tetragonal SrLaBi (I4/mmm), (1 0 0) surface plane, film thickness 4.9 Å | PET-MAD-S 1.6 (machine-learned potential) | γ_surf: 0.67 J m⁻²
cubic MnZn (Pm-3m), (1 1 0) surface plane, film thickness 6.2 Å | LDA | magnetization M: 1.60 μB/atom